Calculated properties

| crystal | symmetry | case | measured | functional | remark | mean electron effective mass [electron masses] |
|---|---|---|---|---|---|---|
| In2O3 | Pbcn | -3.6% uniaxial strain along [001] | unstrained In2O3 (Ia-3): electron mass = 0.3 m_e (crystalline) | DFT (r2SCAN) | - | 0.18 |
| monoclinic YSc₂InN₄ | P2/m | - | - | DFT (PBE) | - | 0.29 |
| cubic MgCaAl₄O₈ | F-43m | - | - | DFT (PBEsol) | - | 0.36 |
| cubic BaTiO3 | Pm-3m | +1% uniaxial strain along [110], other dimensions held | unstrained BaTiO3 (phase not stated): electron mass = 10 m_e (smallest effective mass, slightly oxygen-deficient) | DFT (PBEsol) | - | 0.58 |
| trigonal InGa₄BN₆ | P3m1 | - | - | DFT (PBEsol) | - | 0.20 |
| Cd3ZnSe4 | P21 | - | - | r²SCAN+D4 | - | 0.10 |
| rhombohedral Li₂HfWO₆ | R3 | [0001] axis strained uniaxially by -3% | - | PW91 | doubtful | 1.19 |
| Ge2STe | Cm | -1% biaxial strain in the (100) plane | - | DFT (PBEsol) | doubtful | 0.18 |
| ferroelectric LiNbO₃ | - | +3% equibiaxial strain in (11-20) | - | DFT (PBEsol) | - | 1.11 |
| monoclinic GaAlAsP | Cm | uniaxial strain ∥ [100]: +3%, transverse dimensions constant | - | DFT (r2SCAN) | doubtful | 0.37 |
| tetragonal CdPbO₂ | P4mm | - | - | DFT (LDA) | doubtful | 0.77 |
| cubic GeAsO₃ | Fm-3m | - | - | DFT (PBEsol) | - | 0.25 |
| rhombohedral Tl₃AsS₃ | R3m | at 0.5 GPa | - | DFT (PBEsol) | - | 0.29 |
| monoclinic ordered GeS₀.₁₂₅Se₀.₈₇₅ | Cm | uniaxial strain ∥ [010]: -2.25%, transverse dimensions constant | - | rev-vdW-DF2 | - | 0.23 |
| orthorhombic BaSrTi₂O₆ | Amm2 | fixed BaCaTi₂O₆ cell | - | DFT (r2SCAN) | - | 0.66 |
| rhombohedral Mg₂SnGeO₆ | R3 | - | - | DFT (PBEsol) | - | 0.30 |